First-principles data

BaMoPO6 (P312) was studied in PBE0, where its max. atomic spin moment ms equals 0.534 Bohr magnetons.
FeSbO4 (I41md) (-2.4% biaxial strain in the (001) plane) was studied in DFT (PBEsol) (remark: doubtful: the result may have an error that comes from the set-up or the analysis), where its max. atomic spin moment ms equals 3.544 Bohr magnetons.
Within SCAN+rVV10, DyNbO4 (C2/c) is found to have a max. atomic spin moment ms of 4.907 Bohr magnetons.
Within WC, Y2CoMoO6 (R-3) (remark: not the ground state) is found to have a max. atomic spin moment ms of 1.899 Bohr magnetons.
HfTi2VO8 (C222) (-0.8% biaxial strain in the (100) plane) was studied in SCAN, where its max. atomic spin moment ms equals 0.937 Bohr magnetons.
Within PBEsol+U, TiVO4 (Pmc21) (+0.75% biaxial strain in the (001) plane) is found to have a max. atomic spin moment ms of 1.075 Bohr magnetons.
Mg3CoO4 (Cmmm) was studied in WC, where its max. atomic spin moment ms equals 2.553 Bohr magnetons.
Within MS1, TiRhCoSn (R3m) is found to have a max. atomic spin moment ms of 1.611 Bohr magnetons.
Within DFT (PBEsol), Mg4NiO5 (C2/m) (spins parallel) is found to have a max. atomic spin moment ms of 1.521 Bohr magnetons.
Within SOGGA11-X, Mn2GeI6 (P-31m) is found to have a max. atomic spin moment ms of 4.565 Bohr magnetons.
Ag2Co2TeO6 (C2/m) was studied in OFR2, where its max. atomic spin moment ms equals 2.592 Bohr magnetons.
Within hybrid DFT (HSE06), FePd4Au (Pmmm) (spins up-down-up-down) is found to have a max. atomic spin moment ms of 3.794 Bohr magnetons and an energy relative to the FM-initialized state of 134.0 meV per Fe atom.
Within B1WC, SrBiFeNbO6 (R3) is found to have a max. atomic spin moment ms of 3.645 Bohr magnetons.
Within DFT (r2SCAN), Sc5MnPd4 (P4/mmm) (spins alternating (001) planes) (remark: doubtful) is found to have a max. atomic spin moment ms of 3.872 Bohr magnetons and a ΔE vs. FM start of -18.83 meV per Mn atom.
Nb2VMn3 (P63/mmc) (spins parallel) was studied in rVV10 (remark: doubtful), where its max. atomic spin moment ms equals 0.795 Bohr magnetons.
Na2Ni5Ge4O14 (P-1) was studied in DFT (r2SCAN), where its max. atomic spin moment ms equals 1.710 Bohr magnetons.